First-principles data

PBEsol at r²SCAN's lattice run on 4H-SiC in #186, fluorine interstitial, 4H polytype, charge -1, C3v symmetry, local vibrational mode: the highest of 2 found about its light atoms, mostly of atoms other than the defect's F (remark: further local modes may be missing; may lie within the host's longitudinal optical band) finished: wave number within the harmonic approximation = 956 cm⁻¹